The adsorbed product of the step Si-H* + AlCl3 → Si-AlCl2* + HCl on Si(100)-(2×1), with one H on each dimer atom (coverage 0.85 per nm²) was studied in r2SCAN on r2SCAN+rVV10 geometries (remark: the product may have lower forms), where its vacuum-level shift upon adsorption (vs. the adsorbate-free surface) equals 0.36 eV.

Reacted PCl3 (split into Cl2P (on O) and HCl (with H from the slab, with no bond to the surface)) on hydroxylated alpha-phase Al2O3 (0001) with 15.3 × 10¹⁴ bridging OH groups per cm² (coverage 0.73 per nm²) was studied in r2SCAN on r2SCAN+rVV10 geometries (remark: other products may be lower), where its vacuum-level shift upon adsorption (vs. the adsorbate-free surface) equals 1.30 eV.

Intact adsorbed XeF2 on amorphous HfO2 with a surface OH density of 6.7 nm⁻² (coverage 0.84 per nm²) was studied in r2SCAN on r2SCAN+rVV10 geometries (remark: one small patch, and a learned potential made the glass; at best metastable, as a reacted form is lower), where its vacuum-level shift upon adsorption (vs. the adsorbate-free surface) equals -0.19 eV.

Within r2SCAN on r2SCAN+rVV10 geometries, intact adsorbed AlMe2(OiPr) on bare, unpassivated amorphous InGaZnO4 (coverage 0.86 per nm²) (remark: one small patch, and a learned potential made the glass) is found to have a vacuum-level shift upon adsorption (vs. the adsorbate-free surface) of -0.38 eV.

Intact adsorbed Hf(OMe)4 on amorphous SiO2 with a surface OH density of 4.1 nm⁻² (coverage 0.69 per nm²) was studied in r2SCAN on r2SCAN+rVV10 geometries (remark: one small patch, and a learned potential made the glass; the surface is metastable, as it has a lower form), where its vacuum-level shift upon adsorption (vs. the adsorbate-free surface) equals -0.39 eV.

The adsorbed product of the step O-H* + MoO2Cl2 → O-MoO2Cl* + HCl on hydroxylated bixbyite In2O3(111), with 3.4 bridging OH per nm² (coverage 0.56 per nm²) was studied in r2SCAN on r2SCAN+rVV10 geometries (remark: the product may have lower forms), where its vacuum-level shift upon adsorption (vs. the adsorbate-free surface) equals 0.28 eV.

Reacted PH3 (split into PH2 (on Si) and H (on N)) on clean (0001) surface of β-Si3N4 (coverage 0.67 per nm²) was studied in r2SCAN on r2SCAN+rVV10 geometries (remark: the surface is metastable, as it has a lower form; other products may be lower), where its vacuum-level shift upon adsorption (vs. the adsorbate-free surface) equals -0.11 eV.

Within r2SCAN on r2SCAN+rVV10 geometries, the adsorbed product of the step Hf(NEtMe)4 → Hf(NEtMe)3* + NEtMe* on unfunctionalized (10-10) face of ZnO in the wurtzite structure (coverage 0.75 per nm²) (remark: the product may have lower forms) is found to have a vacuum-level shift upon adsorption (vs. the adsorbate-free surface) of -0.94 eV.

Intact adsorbed EtOH on pristine MgO(100) (coverage 0.71 per nm²) was studied in r2SCAN on r2SCAN+rVV10 geometries, where its vacuum-level shift upon adsorption (vs. the adsorbate-free surface) equals -0.11 eV.

Within r2SCAN on r2SCAN+rVV10 geometries, the adsorbed product of the step O-Ti(NMe2)3* + H2O → O-Ti(NMe2)2(OH)* + HNMe2 (earlier: Ti(NMe2)4 binds at O-H and loses NMe2 as HNMe2) on hydroxylated anatase TiO2(001) surface (4.7 terminal OH/nm²) (coverage 0.78 per nm²) (remark: the real surface's full reconstruction is left out; the product may have lower forms) is found to have a vacuum-level shift upon adsorption (vs. the adsorbate-free surface) of -0.73 eV.

Within r2SCAN on r2SCAN+rVV10 geometries, intact adsorbed GaMe3 on pristine AlN(10-10) (coverage 1.08 per nm²) (remark: partly dissociated, with a bond stretched by over 18%; at best metastable, as a reacted form is lower) is found to have a vacuum-level shift upon adsorption (vs. the adsorbate-free surface) of -0.02 eV.

Intact adsorbed acetic acid on bare InP(110) (coverage 0.68 per nm²) was studied in r2SCAN on r2SCAN+rVV10 geometries, where its vacuum-level shift upon adsorption (vs. the adsorbate-free surface) equals -0.47 eV.